First-principles data

## TiSiC2 in P3m1, In substituting for Ti (site 2 of 3), 1 in 9
PW91 results
remark: doubtful
total spin magnetic moment of the cell: 0.369 μ_B
largest single-site spin moment (m_max): 0.033 μ_B

## AlGaP2 in P3m1, Pb_Al (site 2 of 3), 1 out of 9
DFT (LDA) results
remark: doubtful
total spin magnetic moment of the cell: 0.249 μ_B
largest single-site spin moment (m_max): 0.049 μ_B

## Ge2N4Si in R3m, Al_Ge (4-fold site), 1 out of 8
DFT-PBEsol results
remark: doubtful: the moment doesn't fit the electron count, so bands are partly filled on this k-mesh
total spin magnetic moment of the cell: 0.861 μ_B
largest single-site spin moment (m_max): 0.076 μ_B

## GeMg2N4Si in I-4, neutral v_Si, periodic cell with 40 atoms
DFT-r2SCAN results
total spin magnetic moment of the cell: 4.001 μ_B

## HfSiC2 in Cm, Sc substituting for Hf (site 4 of 5), 10% Sc
DFT-PBEsol results
remark: doubtful
total spin magnetic moment of the cell: 0.001 μ_B
largest single-site spin moment (m_max): 0.000 μ_B

## Ga4Se3S in P3m1, neutral Ga-on-S antisite, under -2.4% of biaxial strain in the (0001) plane, 32-atom cell
PBE+D3(BJ) results
remark: doubtful: the moment doesn't fit the electron count, so bands are partly filled on this k-mesh
total spin magnetic moment of the cell: 0.776 μ_B
largest single-site spin moment (m_max): 0.143 μ_B

## Ga2InN3 in P3m1, neutral Ga_N (site 1 of 6), periodic cell with 36 atoms
DFT (LDA) results
total spin magnetic moment of the cell: 0.008 μ_B
largest single-site spin moment (m_max): 0.003 μ_B

## Ga3InS2Se2 in P3m1, Cl_S (next to 3 In), 1 out of 8
DFT (LDA) results
remark: doubtful
total spin magnetic moment of the cell: 0.000 μ_B
largest single-site spin moment (m_max): 0.000 μ_B

## Cs2LiInCl4 in P4mm, Te substituting for Cl (next to 1 Li), 1 in 16
DFT-PBEsol results
total spin magnetic moment of the cell: 1 μ_B
largest single-site spin moment (m_max): 0.347 μ_B

## MgO6Si2Zn in R3, Sb_Si (site 1 of 2), 1 out of 8
DFT-PBEsol results
total spin magnetic moment of the cell: 0.926 μ_B
largest single-site spin moment (m_max): 0.134 μ_B

## Rb3NbO8 in I-42m, P substituting for O (site 1 of 2), 1 in 16
DFT-PBEsol results
total spin magnetic moment of the cell: 1 μ_B
largest single-site spin moment (m_max): 0.299 μ_B

## CN2Ti3 in C2/m, Mn_Ti (site 1 of 2), 1 out of 15
DFT-HSE06 results
total spin magnetic moment of the cell: 3.366 μ_B
largest single-site spin moment (m_max): 3.132 μ_B

## cubic BaCl2 in Fm-3m, neutral v_Ba, periodic cell with 24 atoms
PBE+D3(BJ) results
total spin magnetic moment of the cell: 1.999 μ_B
largest single-site spin moment (m_max): 0.212 μ_B

## Al5As2P3 in Cm, neutral v_As (site 2 of 2), periodic cell with 30 atoms
PBE0 results
remark: doubtful
total spin magnetic moment of the cell: 1 μ_B

## ZnWO4 in F-43m, V substituting for W, 25% V
DFT-PBEsol results
total spin magnetic moment of the cell: 1 μ_B
largest single-site spin moment (m_max): 0.198 μ_B

## Hf2KLaO6 in I-42m, neutral La_Hf, periodic cell with 40 atoms
DFT-r2SCAN results
total spin magnetic moment of the cell: 1 μ_B
largest single-site spin moment (m_max): 0.088 μ_B

## Be3Cd3S5Se in P3m1, neutral v_Be (site 3 of 3), periodic cell with 36 atoms
DFT-HSE06 results
remark: doubtful
total spin magnetic moment of the cell: 2 μ_B

## MoS4W in P-6m2, Re_Mo, 1 out of 4
PBE+D3(BJ) results
remark: doubtful
total spin magnetic moment of the cell: 0.122 μ_B
largest single-site spin moment (m_max): 0.052 μ_B

## Ga5InN6 in Cm, neutral v_Ga (site 5 of 5), periodic cell with 36 atoms
PBEsol+D3(BJ) results
total spin magnetic moment of the cell: 3 μ_B
largest single-site spin moment (m_max): 0.231 μ_B

## La3Sc2InN6 in P3m1, neutral Cu interstitial, 36-atom cell
DFT-PBE results
remark: doubtful
total spin magnetic moment of the cell: 0.346 μ_B
largest single-site spin moment (m_max): 0.020 μ_B

## AlGa2N3 in Cmc21, O substituting for N (next to 2 Al and 2 Ga), 16.7% O
DFT-r2SCAN results
remark: doubtful: the moment doesn't fit the electron count, so bands are partly filled on this k-mesh
total spin magnetic moment of the cell: 0.856 μ_B
largest single-site spin moment (m_max): 0.117 μ_B

## AsBr3Cl2Mg4 in P-62m, Cu_Mg (next to 2 As and 3 Br), 25% Cu doping
TASK results
remark: doubtful
total spin magnetic moment of the cell: 0.200 μ_B
largest single-site spin moment (m_max): 0.063 μ_B

## sulvanite-type Cu3TaS4 in P-43m, Cl substituting for S, 1 in 16
DFT-PBEsol results
total spin magnetic moment of the cell: 0.988 μ_B
largest single-site spin moment (m_max): 0.244 μ_B

## Mo3S8W in Pmm2, Re_Mo (site 3 of 3), 1 out of 6
PBE+D3(BJ) results
remark: doubtful
total spin magnetic moment of the cell: 0.142 μ_B
largest single-site spin moment (m_max): 0.060 μ_B

## AlInN2 in Cm, C_N (site 4 of 6), 1 out of 18
revPBE+D3(BJ) results
total spin magnetic moment of the cell: 1 μ_B
largest single-site spin moment (m_max): 0.560 μ_B

## fluorite-type F2Sr, neutral v_F, periodic cell with 24 atoms
RPBE results
total spin magnetic moment of the cell: 1 μ_B
largest single-site spin moment (m_max): 0.205 μ_B

## MoSe2Te2W in P-6m2, neutral Se_W, periodic cell with 24 atoms
DFT-HSE06 results
remark: doubtful
total spin magnetic moment of the cell: 0.500 μ_B
largest single-site spin moment (m_max): 0.061 μ_B

## HfO8TiZr2 in P2, As_O (site 4 of 4), 12.5% As doping
DFT-PBE results
remark: doubtful
total spin magnetic moment of the cell: 0.200 μ_B
largest single-site spin moment (m_max): 0.043 μ_B

## CdHgS4Zn2 in R3m, P_S (next to 1 Hg and 3 Zn), 6.25% P doping
DFT-PBEsol results
remark: doubtful
total spin magnetic moment of the cell: 0.443 μ_B
largest single-site spin moment (m_max): 0.049 μ_B

## AlS in P6_3mc, I_S (site 1 of 4), 1 out of 24
PBEsol+D3(BJ) results
remark: doubtful
total spin magnetic moment of the cell: 0.271 μ_B
largest single-site spin moment (m_max): 0.009 μ_B

## MgTe3Zn2 in P3m1, P_Te (next to 1 Mg and 3 Zn), 8.33% P doping
PBEsol+D3(BJ) results
remark: doubtful
total spin magnetic moment of the cell: 0.317 μ_B
largest single-site spin moment (m_max): 0.026 μ_B

## Cd2Se2TeZn in P3m1, Bi_Se (next to 4 Cd), 12.5% Bi doping
DFT-r2SCAN results
remark: doubtful: the moment doesn't fit the electron count, so bands are partly filled on this k-mesh
total spin magnetic moment of the cell: 0.777 μ_B
largest single-site spin moment (m_max): 0.242 μ_B